Computed values

Within rSCAN, LiAgTe (space group No. 216) is found to have a volume of 24 Å³/atom.

Within r²SCAN, PdIrGe (space group P63mc) is found to have a volume of 15 Å³/atom.

Within optPBE-vdW, Sb₄Se₃ (space group No. 166) (+1% axial strain in the [11̄00] direction) is found to have a volume of 30 Å³/atom.

Within GFN1-xTB (tight binding), GaAl₂BP₄ (space group No. 25) is found to have a volume of 19 Å³/atom.